Calculated properties

BrF3PdRb2 [Amm2, #38] by HISS → calculated band-gap energy 3.76 eV
In2Te, (100)-oriented film, about 9 Å thick, with Tl for the outermost In by PBEsol → WF 3.62 eV
SiTe [Cmc2_1, #36] by r2SCAN+D3(BJ) → atomic volume 28.6 Å³ per atom
Al2Mn2V3 [R-3m, #166], neutral point defect Vac_V (4-fold site), 28-atom cell by MGGAC (remark: doubtful: the cells may be in different spin or electronic states, so their differences needn't come from the stated change) → spin polarisation near the Fermi level 3.27 %, M_tot per cell 12.16 μB
IrLaMgSi2 [I-4m2, #119], (100)-oriented surface, 6.2 Å film by PBEsol → electronic density of states near the Fermi level (within about 0.2 eV) 0.621 states/eV per atom
Re2SSe7W2 [P1, #1], neutral point defect W_Se (site 3 of 7), 24-atom cell, from the pure elements by HSE06 (remark: doubtful: it includes the strain energy of another functional's geometry) → E_form 4.89 eV
Co3Si [P6_3/mmc, #194], point defect Sn_Co, 1 in 18 by HSE06 → electronic density of states near the Fermi level (within about 0.4 eV) 0.419 states/eV per atom
Zn2ZrGe2 [Cmcm], (001) surface, 9.5 Å film by PBEsol → electronic density of states near the Fermi level (within about 0.2 eV) 0.490 states/eV per atom
Li3Ba2TaN4 [C2/c] by PBEsol → heat of formation -0.97 eV per atom
wurtzite-stannite Cu2S4SiZn, point defect Ge_Si, 1 in 4 by BEEF-vdW (remark: doubtful: it includes the strain energy of another functional's geometry) → ΔE_sub 0.89 eV
La2NiCuGe4 [C2], Pb substituting for Ge (site 2 of 4), 1 in 16 by GAM (remark: doubtful: it includes the strain energy of another functional's geometry) → ΔE_sub 1.22 eV
Ba2F6Ni [P-3m1, #164] by LDA+U → highest spin magnetic moment among all atomic sites 1.739 μB; vs measured: Ba2F6Ni (tetragonal, I4/mmm): ordered moment = 1.9 μB (for Ni, 4.2 K)
SSeSnZn [P3m1, #156], ultrathin sheet, 2 layers by rVV10 → hole effective mass (harmonic mean over directions) 1.838 m_0
CaPtSi [P2_13, #198], (001)-oriented surface, 12.6 Å film by HSE06 → electronic density of states near the Fermi level (within about 0.2 eV) 0.365 states/eV per atom
CaPd5Si2Y [P4/mmm, #123], neutral point defect Pd_i, 36-atom cell by r2SCAN → electronic density of states near the Fermi level (within about 0.4 eV) 0.406 states/eV per atom
PdPtSn [P-62m, #189], point defect Bi_Sn (next to 6 Pd and 3 Pt), 1 in 9 by HSE06 → electronic density of states near the Fermi level (within about 0.4 eV) 0.192 states/eV per atom